Calculated properties

compound	symmetry	theory	DOS near EF (about ±0.2 eV) [states/eV per atom]
In3BP3As	P3m1, No. 156	DFT-HSE06	0.026